Compound  Symmetry  Case  Theory  Remark  Result  expt.
Ni  Fm-3m  (132) surface, unreconstructed, vicinal to (111)  GGA-PBEsol  not checked against measurements  surface energy σ 2.75 J/m2  Ni (Fm-3m): mean surface energy 1.82 J/m²
(101) face of α-cristobalite (SiO2) bearing 4.9 single silanols (≡Si–OH) per square nanometre  -  reaction O-InMe2* + N2O → O-InMe(OMe)* + N2 (oxidant's insertion; following O-H* + InMe3 → O-InMe2* + CH4; the grafted In is bonded to one O and one OH of the surface), slab area 1.63 nm² per cell  HSE06-D3(BJ)//r2SCAN+rVV10  not checked against measurements  pre-reaction adsorption energy (negative = energetically favorable) -0.24 eV; net energy change from isolated reactants to isolated products -2.71 eV; energy of the adsorbed products relative to the separated reactants, prior to desorption -2.88 eV; energy required to desorb the gaseous product 0.17 eV  -
Co substituting for Al at the Σ3 (112)[1-10] symmetric tilt grain boundary in L12 Al3Sc  -  0.61 solute atoms per nm²  GGA-PBEsol  the functionals differ on the solute's moment  magnetic moment of the Co solute 0.00 μB  -
wurtzite GaN  P63mc  Os on Ga's site, charge 0, spin 1/2, about Cs symmetry  PBEsol on HSE06 geometries  -  total spin population on the Ga atoms 0.15 electrons; total spin population on the N atoms 0.33 electrons; total spin population on the Os atoms 0.52 electrons  -
amorphous In-Zn oxide (In:Zn = 1:3)  -  In atom (bonded to 4 O; 3.94 Å from the defect) at an O vacancy holding one H (charge +1; as H on metal; the missing O was bonded to 1 In and 3 Zn; nearest metals Zn at 1.8 Å, Zn at 2.0 Å, In at 2.4 Å, Zn at 2.5 Å and Zn at 3.0 Å)  r²SCAN  not checked against measurements; a learned potential made the glass; without the cell's charged background, about 0.2 eV higher per unit of positive charge; with the core hole its sign may differ  initial-state chemical shift of the In 1s binding energy from its mean in the defect-free film 0.28 eV; initial-state indium 1s core-electron binding energy minus that of the same atom without the defect 0.06 eV  -
reaction SiH2Cl2* → SiHCl2* + H* on Ni-terminated δ-Ni2Si(100) (axes b < a < c) precovered with 2.9 CH2CHCH2 per nm²  -  cell cross-section 1.05 nm^2  harmonic transition-state theory on rev-vdW-DF2  this method missed its lab check on clean surfaces' barriers; the layer rearranges into a higher form than its reference, and a lower one may exist  log₁₀ of the forward rate constant kf (s⁻¹) at 200 °C 12.9; log₁₀ of the forward rate constant kf (s⁻¹) at 300 °C 12.9; log₁₀ of the forward rate constant kf (s⁻¹) at 400 °C 12.9; log10 kb (s⁻¹ per site, unit coverages) at 300 °C 12.1; log10 of the reactive sticking probability at 300 °C, assuming no blocking by the layer 0.0  -
4H-SiC  P63mc  Mg on Si's site next to interstitial C, 4H polytype, charge +1, Cs symmetry, atom: the defect's Mg, with 5 C and 3 Si as neighbours  r²SCAN  -  ωE (stiffest axis, all other atoms clamped) 706 cm-1; Einstein wavenumber along the intermediate principal axis (all other atoms fixed) 426 cm-1; lowest principal Einstein frequency of the atom with the rest of the lattice held fixed 288 cm-1  -
ScF3 (100) facet at its site of sixfold coordination  -  ligand transfer F* + TiCl4 → Cl* + TiFCl3, which hands Cl to a top Sc atom (originally bonded to 6 F), 1.62 nm^2 surface supercell  rev-vdW-DF2//r2SCAN+rVV10  not checked against measurements  adsorption energy of the reactant in the initial state, negative when bound -1.23 eV; energy of reaction between the separated reactants and the separated products -0.07 eV; ΔE_rxn (separated reactants → adsorbed products, before desorption) -0.63 eV; energy change on desorption of the gaseous product 0.56 eV  -
bare AlN(10-10)  -  ordered monolayer of the carboxylic acid C13H23F3O2 (R-COOH → RCOO* + H*, R = 12,12,12-trifluorododecyl, H* on a surface anion), 2.59 molecules per nm², 2 per cell  rev-vdW-DF2  this kind of calculation missed its lab check; such tilts were far too large  mean polar angle of the tail axes w.r.t. the surface normal 62 deg  -
clean Al(111)  -  band of the skeletal bend at C bonded to Mo and O (mixed with the skeletal bend at Mo bonded to three Al and five C; the 2nd highest in wavenumber of 4 such; 4 modes per cell) at the reacting site after the step Mo(CO)6 → Mo(CO)5* + CO*, supercell cross-section 1.1 nm²  GGA-PBEsol  such values missed their lab check in r2SCAN+rVV10; the product may have lower forms  intensity-weighted ⟨ν̃_harm⟩ 476 cm-1  -
orthorhombic Pmc2₁ MgZnO2 with Cl at 1.3×10²¹ cm⁻³ on 3.12% of O sites  -  ordered alloy, periodic array of neutral dopants, site beside 2 Mg and 2 Zn, at the undoped r2SCAN lattice, site symmetry m, no spin-orbit coupling  HSE06 on r2SCAN geometries  this method missed its lab check; another form is close in energy, and other methods may prefer it  calculated energy gap change of the dopant-free host with an equal number of excess electrons in a homogeneous neutralizing background -0.164 eV; blue shift of the absorption edge of the undoped host at the same electron concentration in jellium 0.994 eV; optical effective mass of the undoped host with the same number of electrons added in a jellium background 0.473 m_0; bare free-carrier plasmon energy of the impurity-free host with the same number of added electrons in jellium 1.96 eV  -
platinum dialuminide  Fm-3m, No. 225  free-standing [100] nanowire (d = 0.94 nm), periodic Al16Pt8 cell of 24 atoms, current parallel to the wire, at 300 K  PBEsol on rescaled r2SCAN geometries  not checked against measurements  ballistic Landauer conductance at μ − EF = -0.2 eV 3.06 G₀; ballistic Landauer conductance at μ − EF = -0.1 eV 4.23 G₀; ballistic Landauer conductance at μ − EF = +0.1 eV 6.24 G₀; ballistic Landauer conductance at μ − EF = +0.2 eV 6.95 G₀  -